DFT results

crystal, case, theory, remark, result
(110)-oriented silicon with hydrogen surface termination outside the reaction site, "band of the bend of SiH bonded to three Si (2 modes per cell) at the reacting site after the step NH3(g) → NH2* + H* (at two bonded surface atoms (bare Si and bare Si)), simulation cell of 1.3 nm²", r2SCAN+rVV10, the product may have lower forms, min. harmonic freq. in the band 618 cm⁻¹; ν̃_harm of the band's highest-wavenumber component 631 cm⁻¹
α-cristobalite SiO2(101) with 4.9 single silanols per nm², "band of the Hf-Cl stretch of Cl bonded to Hf (2 modes per cell) at the reacting site after the step O-HfCl3* + H2S → O-HfCl2(SH)* + HCl (earlier: HfCl4 binds at O-H and loses Cl as HCl), 1.6 nm² cell", r2SCAN+rVV10, "such values missed their lab check in r2SCAN+rVV10; the product may have lower forms; less sure, as it couples to atoms that were held", min. harmonic freq. in the band 349 cm⁻¹; ν̃_harm of the band's highest-wavenumber component 379 cm⁻¹; ν̃_harm (E ⊥ surface) 376 cm⁻¹; ω_harm (E ∥ surface) 357 cm⁻¹